crystal; symmetry; case; theory; remark; result
α-quartz SiO2; P3221; Zr on Si's site next to a vacancy of Si; DFT-HSE06; "a lower state of Zr_Si–v_Si(+1) may be missing; Zr_Si–v_Si can rearrange into a lower defect"; "(+/0) thermodynamic transition level above the valence band edge 1.06 eV; (+/0) thermodynamic transition level below the conduction band edge 6.72 eV"
alpha-GaPO4; P3121; interstitial Ga; r2SCAN with HSE06 band edges; further charges may be stable; "(3+/+) thermodynamic transition level above the valence band edge 2.52 eV; (3+/+) thermodynamic transition level below the conduction band edge 4.17 eV"
theta-aluminium oxide; -; Mg–Ga complex (Mg_Al–Ga_Al); DFT-HSE06; -; "(+/0) thermodynamic transition level above the valence band edge 0.18 eV; (+/0) thermodynamic transition level below the conduction band edge 6.39 eV; (0/-) thermodynamic transition level above the valence band edge 0.57 eV; (0/-) thermodynamic transition level below the conduction band edge 6.00 eV"
La2SnS5; Pbam; Mg substituting for La; r2SCAN with HSE06 band edges; -; "(0/-) thermodynamic transition level above the valence band edge 0.01 eV; (0/-) thermodynamic transition level below the conduction band edge 0.58 eV"
OsSbSe; P21/c; Br on Se's site; DD-RSH-CAM; -; "(+/0) thermodynamic transition level above the valence band edge 0.90 eV; (+/0) thermodynamic transition level below the conduction band edge 0.72 eV; (0/-) thermodynamic transition level above the valence band edge 1.06 eV; (0/-) thermodynamic transition level below the conduction band edge 0.57 eV"
HgCd3Se4; Pmn2_1; Se-on-Hg antisite defect; DD-RSH-CAM; -; "(2+/+) thermodynamic transition level above the valence band edge 0.32 eV; (2+/+) thermodynamic transition level below the conduction band edge 1.25 eV; (+/0) thermodynamic transition level above the valence band edge 0.53 eV; (+/0) thermodynamic transition level below the conduction band edge 1.03 eV"
AuAlSe2; Ibam; Br substituting for Se; r2SCAN+rVV10 with HSE06 band edges; -; "(+/-) thermodynamic transition level above the valence band edge 0.78 eV; (+/-) thermodynamic transition level below the conduction band edge 1.26 eV"
Ga2GeSe; I-42d; H at an interstitial site; r2SCAN with HSE06 band edges; -; "(+/-) thermodynamic transition level above the valence band edge 0.92 eV; (+/-) thermodynamic transition level below the conduction band edge 0.28 eV"